Q: What does r2SCAN give for CuAl7 (P2/m)?
A: The density of states within about 0.4 eV of the Fermi level is 0.362 states/eV per atom.

Q: What does PBEsol give for Al substituting for Si in CePd2Si2 (I4/mmm) (under -1.6% of biaxial strain in the (001) plane, 1 in 10)?
A: The density of states within about 0.4 eV of the Fermi level is 1.600 states/eV per atom, the spin polarisation near the Fermi level is 13.65 % and the largest spin moment on one atom is 0.184 μB.

Task: estimate the PBEsol result for CoAg2Al3 (P3m1, no. 156).
Answer: density of states within about 0.4 eV of the Fermi level 0.587 states/eV per atom, spin polarisation near the Fermi level -24.08 % and largest spin moment on one atom 0.983 μB

Q: What does LDA give for Ta3Ti (Fm-3m)?
A: The density of states within about 0.4 eV of the Fermi level is 1.512 states/eV per atom and the energy of mixing from Ta and Ti in the Im-3m structure is 17.78 meV/atom.

Task: estimate the PBEsol result for Ni substituting for Co in CoFe (P-3m1) (under +1.5% of biaxial strain in the (0001) plane, 25% Ni) (remark: not the ground state; doubtful: the run may have ended in a false, metastable or unconverged electronic or spin state).
Answer: density of states within about 0.4 eV of the Fermi level 1.468 states/eV per atom and spin polarisation near the Fermi level -0.66 %

Task: estimate the AM05 result for a neutral O vacancy in MoO3 (Pm-3m) (32-atom cell).
Answer: density of states within about 0.4 eV of the Fermi level 0.154 states/eV per atom

Q: What does PBE+D3 give for Sr4Sn2BiSbP4 (Fmm2, no. 42)?
A: The density of states within about 0.4 eV of the Fermi level is 0.310 states/eV per atom.

Task: estimate the PBEsol+D3 result for InGaNAs (P3m1, no. 156).
Answer: density of states within about 0.4 eV of the Fermi level 0.294 states/eV per atom